Computed values

r²SCAN on r²SCAN+rVV10 geometries predicts that a surface Ru atom (bonded to O and 9 Ru, and to Zn of the adsorbate; 1.1 Å below the adsorbate-free surface's top heavy atom; one of 3 alike) beside reacted ZnMe2 (split into CH3Zn (on Ru) and CH3 (on Ru)) on Ru(0001) slab with an ordered (2×2) overlayer of O adatoms in threefold hcp positions (¼ monolayer) (coverage 0.99 per nm²) (remark: other products may be lower) has a Bader effective charge of ruthenium in the ground state of 0.17 e and a Bader charge on Ru in the core-hole state, including the charge of the hole of -0.13 e.

r2SCAN gives a single interstitial Ru atom in a-As2Se3 (charge -1, mean over cells' lowest sites) (remark: a learned potential made the glass; the guest binds to a flaw of the glass in some cells) a net atomic charge of Ru from Bader analysis of 0.29 e and a N↑ − N↓ of 1 Bohr magnetons.

r2SCAN gives a single interstitial Ru atom in a-Ta3N5 (charge 0, mean over cells) (remark: a learned potential made the glass) a Ru Bader charge, initial configuration of migration of 0.51 e, a total magnetic moment in the initial state of migration of 0.0 Bohr magnetons, a d_min(Ru–X), X = any atom, migration initial state of 2.03 Å and a glass strain energy at the initial minimum of the migration path of 1.73 eV.

r2SCAN predicts that cleavage fracture on a (111) plane decorated with Ru_Cu substitutional defects in Cu (Fm-3m) (18.09 Ru per nm² or 1 per primitive cell of the plane, neutral cell, cut between atomic planes 2.06 Å apart, with Ru on the relaxed surface after cleaving) has a q_Bader(Ru) of -0.06 e, a shortest Ru-Ru interatomic distance of 2.527 Å, a height h_Ru above the highest host surface atom of 2.19 Å and an atomic magnetic moment of ruthenium of 0.59 Bohr magnetons.